DFT results

InO14P4Sb (Pna21) by r2SCAN+rVV10 => net spin moment 0.00 Bohr magnetons per atom